Calculated properties

Crystal	System	Functional	Remark	log₁₀(r(TiN(100))/r(SiO$_{2}$)), T = 150 °C
pristine TiN(100) against an amorphous SiO$_{2}$ surface carrying 4.1 OH groups per nm²	initial uptake of tricarbonyl(trimethylenemethane)ruthenium after the inhibitor butanal (100 Pa; a full layer wherever it stays), partial pressure of the precursor: 10 Pa	transition-state theory on rev-vdW-DF2//r²SCAN+rVV10 (no better than guessing on published processes)	this method missed its lab check on sticking probabilities; first steps on ideal surfaces, not a film's selectivity; one patch of a glass that a learned potential made; the reference surface relaxed to a lower form; the slab has a lower form; this approach missed its lab check on selectivity; uptake on TiN(100) is rough	-24.9